Calculated properties

crystal & space group & system & theory & remark & result \\
\hline
orthorhombic PuNiC₂ & Amm2 & (1 1 1)-oriented surface & the study of a molecule's splitting in DFT (r2SCAN, on a path from the gas that only a learned potential relaxed) & on the PuNi side of (111) & Ea(H₂(g) dissociative adsorption, r2SCAN) 0 eV \\
hexagonal ScHf₅ & P-62m & (10-10)-oriented surface & r2SCAN & on the ScHf side of (10−10), with the saddle 0.19 eV below the gas & Ea(H₂(g) dissociative adsorption, r2SCAN) 0 eV \\
Y2Co2In & Cmmm & (010) surface & r2SCAN & on the Y side of (010), next to Y & Ea(H₂(g) dissociative adsorption, r2SCAN) 0.01 eV \\
1H-CaAlSi & P-6m2 & (10-11)-oriented surface & r2SCAN & on the Al side of (10−11), next to Al and Ca & Ea(H₂(g) dissociative adsorption, r2SCAN) 0.253 eV; r²SCAN barrier height ΔE‡ for dissociating adsorbed H₂ 0.35 eV; H₂ dissociation TS energy (r2SCAN) 0.25 eV \\
orthorhombic Sr₃Cu₃Zn & Cmcm & (0 1 0)-oriented surface & r2SCAN & on (010), next to Cu and Sr & Ea(H₂(g) dissociative adsorption, r2SCAN) 0.083 eV; final-state energy for H₂ dissociation onto adjacent sites (r2SCAN) -1.12 eV; H₂ dissociation TS energy (r2SCAN) 0.08 eV \\
orthorhombic HfTi₂N₃ & Immm & (0 1 0)-oriented surface & r2SCAN & on (010), next to N and Ti & Ea(H₂(g) dissociative adsorption, r2SCAN) 0.62 eV; r²SCAN barrier height ΔE‡ for dissociating adsorbed H₂ 0.73 eV; H₂ dissociation TS energy (r2SCAN) 0.62 eV; final-state energy for H₂ dissociation onto adjacent sites (r2SCAN) 0.47 eV \\
B2 SrCd & - & (1 1 0)-oriented surface & r2SCAN & on (110), next to Sr & Ea(H₂(g) dissociative adsorption, r2SCAN) 0.091 eV; H₂ dissociation TS energy (r2SCAN) 0.09 eV \\
monoclinic Ba₆IrAu & C2/m & (0 1 0)-oriented surface & r2SCAN & on (010), nearest to Ba & Ea(H₂(g) dissociative adsorption, r2SCAN) 0.254 eV; H₂ dissociation TS energy (r2SCAN) 0.25 eV \\